DFT results

We ran DFT-r2SCAN on Ba3(AsO4)2 (space group R-3m) and found that its 5p orbital population per Ba atom (occupied states) is 5.9, its Ba 5p-band center vs. VBM (occupied states) is -10.08 eV, its 4s orbital population per As atom (occupied states) is 0.5, its As 4s-band center vs. VBM (occupied states) is -7.22 eV, its 4p orbital population per As atom (occupied states) is 1.2 and its As 4p-band center vs. VBM (occupied states) is -3.86 eV.
When Ir4Zr3 (space group R-3) is calculated with DFT-r2SCAN, the 4d orbital population per Zr atom (occupied states) is 3.0, the barycentre of the filled part of the Zr 4d band referenced to the Fermi energy is -3.21 eV, the 5d orbital population per Ir atom (occupied states) is 8.0 and the barycentre of the filled part of the Ir 5d band referenced to the Fermi energy is -3.02 eV.
We ran r2SCAN+U on NaLiPuCl5 (space group C2/c) and found that its 6d orbital population per Pu atom (occupied states) is 1.7, its 5f orbital population per Pu atom (occupied states) is 5.2, its Pu 5f-band center vs. VBM (occupied states) is -0.66 eV, its 3p orbital population per Cl atom (occupied states) is 5.5 and its Cl 3p-band center vs. VBM (occupied states) is -2.80 eV.
When Ag3AsSe4 (space group I-42m) is calculated with r2SCAN+rVV10, the 4d orbital population per Ag atom (occupied states) is 9.8, the barycentre of the filled part of the Ag 4d band referenced to the Fermi energy is -3.63 eV, the 4s orbital population per As atom (occupied states) is 1.6, the barycentre of the filled part of the As 4s band referenced to the Fermi energy is -12.73 eV, the 4p orbital population per As atom (occupied states) is 2.8 and the 4p orbital population per Se atom (occupied states) is 4.6.
When MnFr3H5 (space group I4/mcm) is calculated with r2SCAN+rVV10, the 3d orbital population per Mn atom (occupied states) is 5.3, the Mn 3d-band center vs. VBM (occupied states) is -2.71 eV, the 1s orbital population per H atom (occupied states) is 1.6 and the H 1s-band center vs. VBM (occupied states) is -2.16 eV.
We ran r2SCAN+rVV10 on Y6GeSi2Te3 (space group C2/m) and found that its 3p orbital population per Si atom (occupied states) is 3.3, its barycentre of the filled part of the Si 3p band referenced to the Fermi energy is -1.30 eV, its 5s orbital population per Te atom (occupied states) is 1.7, its barycentre of the filled part of the Te 5s band referenced to the Fermi energy is -11.72 eV, its 5p orbital population per Te atom (occupied states) is 4.6 and its barycentre of the filled part of the Te 5p band referenced to the Fermi energy is -3.36 eV.
When La2Ni3Ga (space group Fmmm) is calculated with DFT-r2SCAN, the 4s orbital population per Ga atom (occupied states) is 1.2, the barycentre of the filled part of the Ga 4s band referenced to the Fermi energy is -6.56 eV, the 4p orbital population per Ga atom (occupied states) is 2.2 and the barycentre of the filled part of the Ga 4p band referenced to the Fermi energy is -2.32 eV.
When GaY4Te3 (space group Cmmm) is calculated with r2SCAN+rVV10, the 4d orbital population per Y atom (occupied states) is 2.1, the barycentre of the filled part of the Y 4d band referenced to the Fermi energy is -2.84 eV, the 4s orbital population per Ga atom (occupied states) is 1.2, the barycentre of the filled part of the Ga 4s band referenced to the Fermi energy is -6.07 eV, the 4p orbital population per Ga atom (occupied states) is 2.7 and the barycentre of the filled part of the Ga 4p band referenced to the Fermi energy is -1.21 eV.
When Ga5AgCa6 (space group Cmmm) is calculated with DFT-r2SCAN, the 4d orbital population per Ag atom (occupied states) is 9.9, the barycentre of the filled part of the Ag 4d band referenced to the Fermi energy is -4.87 eV, the 4s orbital population per Ga atom (occupied states) is 1.6, the barycentre of the filled part of the Ga 4s band referenced to the Fermi energy is -5.83 eV, the 4p orbital population per Ga atom (occupied states) is 2.8 and the barycentre of the filled part of the Ga 4p band referenced to the Fermi energy is -1.44 eV.
When PtRhTaTi (space group I-4m2) is calculated with DFT-r2SCAN, the 5d orbital population per Pt atom (occupied states) is 8.8 and the barycentre of the filled part of the Pt 5d band referenced to the Fermi energy is -4.47 eV.
When AlMnRh2 (space group P4/mmm) is calculated with DFT-r2SCAN, the 4d orbital population per Rh atom (occupied states) is 8.5, the barycentre of the filled part of the Rh 4d band referenced to the Fermi energy is -2.74 eV, the 3d orbital population per Mn atom (occupied states) is 5.5, the barycentre of the filled part of the Mn 3d band referenced to the Fermi energy is -2.80 eV, the 3p orbital population per Al atom (occupied states) is 2.2 and the barycentre of the filled part of the Al 3p band referenced to the Fermi energy is -3.83 eV.
We ran DFT-r2SCAN on InY3Ge (space group Fmm2) and found that its 4d orbital population per Y atom (occupied states) is 2.0, its barycentre of the filled part of the Y 4d band referenced to the Fermi energy is -1.79 eV, its 5s orbital population per In atom (occupied states) is 1.1, its barycentre of the filled part of the In 5s band referenced to the Fermi energy is -5.84 eV, its 5p orbital population per In atom (occupied states) is 2.5 and its barycentre of the filled part of the In 5p band referenced to the Fermi energy is -1.78 eV.
When Cu6PtPd3 (space group P2_1/m) is calculated with DFT-r2SCAN, the 4d orbital population per Pd atom (occupied states) is 9.5, the barycentre of the filled part of the Pd 4d band referenced to the Fermi energy is -2.68 eV, the 5d orbital population per Pt atom (occupied states) is 9.2, the barycentre of the filled part of the Pt 5d band referenced to the Fermi energy is -3.04 eV, the 3d orbital population per Cu atom (occupied states) is 9.8 and the barycentre of the filled part of the Cu 3d band referenced to the Fermi energy is -2.30 eV.
We ran DFT-r2SCAN on CoFeSb6 (space group C2/m) and found that its 5p orbital population per Sb atom (occupied states) is 3.3 and its barycentre of the filled part of the Sb 5p band referenced to the Fermi energy is -2.98 eV.
When GaFeMgO4 (space group Imma) is calculated with r2SCAN+U, the 3d orbital population per Fe atom (occupied states) is 5.6, the Fe 3d-band center vs. VBM (occupied states) is -5.89 eV, the 4s orbital population per Ga atom (occupied states) is 0.5, the Ga 4s-band center vs. VBM (occupied states) is -5.92 eV, the 4p orbital population per Ga atom (occupied states) is 0.7 and the Ga 4p-band center vs. VBM (occupied states) is -4.09 eV.
When AlPd2MgLa (space group P4/nmm) is calculated with DFT-r2SCAN, the 5d orbital population per La atom (occupied states) is 2.1, the barycentre of the filled part of the La 5d band referenced to the Fermi energy is -2.26 eV, the 4f orbital population per La atom (occupied states) is 0.2, the barycentre of the filled part of the La 4f band referenced to the Fermi energy is -1.95 eV, the 4d orbital population per Pd atom (occupied states) is 9.4 and the barycentre of the filled part of the Pd 4d band referenced to the Fermi energy is -3.49 eV.
We ran DFT-r2SCAN on Cr3VHf2 (space group R-3m) and found that its 5d orbital population per Hf atom (occupied states) is 3.1, its barycentre of the filled part of the Hf 5d band referenced to the Fermi energy is -1.51 eV, its 3d orbital population per V atom (occupied states) is 3.9, its barycentre of the filled part of the V 3d band referenced to the Fermi energy is -1.31 eV, its 3d orbital population per Cr atom (occupied states) is 5.1 and its barycentre of the filled part of the Cr 3d band referenced to the Fermi energy is -1.60 eV.
We ran DFT-r2SCAN on Th3Pt4Al4 (space group Immm) and found that its 3p orbital population per Al atom (occupied states) is 2.1 and its barycentre of the filled part of the Al 3p band referenced to the Fermi energy is -3.26 eV.
When NiLiGeO4 (space group Imma) is calculated with r2SCAN+U, the 2p orbital population per O atom (occupied states) is 5.0 and the O 2p-band center vs. VBM (occupied states) is -3.51 eV.
When CsRbGeSe2S (space group C2/m) is calculated with r2SCAN+rVV10, the 4p orbital population per Ge atom (occupied states) is 2.2, the 4p orbital population per Se atom (occupied states) is 4.9, the Se 4p-band center vs. VBM (occupied states) is -0.98 eV, the 3p orbital population per S atom (occupied states) is 4.7 and the S 3p-band center vs. VBM (occupied states) is -2.39 eV.
When rock-salt ZrN (space group Fm-3m) is calculated with DFT-r2SCAN, the 4d orbital population per Zr atom (occupied states) is 2.4, the barycentre of the filled part of the Zr 4d band referenced to the Fermi energy is -4.29 eV, the 2p orbital population per N atom (occupied states) is 4.1 and the barycentre of the filled part of the N 2p band referenced to the Fermi energy is -5.35 eV.
When NaGa2PaI8 (space group P2/m) is calculated with r2SCAN+rVV10, the 5p orbital population per I atom (occupied states) is 5.1 and the I 5p-band center vs. VBM (occupied states) is -2.46 eV.
We ran DFT-r2SCAN on CuRhBaSb2 (space group P4/nmm) and found that its 5s orbital population per Sb atom (occupied states) is 1.7, its barycentre of the filled part of the Sb 5s band referenced to the Fermi energy is -9.58 eV, its 5p orbital population per Sb atom (occupied states) is 3.8 and its barycentre of the filled part of the Sb 5p band referenced to the Fermi energy is -3.04 eV.
When TiSc3Ag3Te8 (space group R-3m) is calculated with r2SCAN+rVV10, the 4d orbital population per Ag atom (occupied states) is 9.9, the barycentre of the filled part of the Ag 4d band referenced to the Fermi energy is -4.26 eV, the 3d orbital population per Sc atom (occupied states) is 1.7, the barycentre of the filled part of the Sc 3d band referenced to the Fermi energy is -2.67 eV, the 3d orbital population per Ti atom (occupied states) is 2.6 and the barycentre of the filled part of the Ti 3d band referenced to the Fermi energy is -2.62 eV.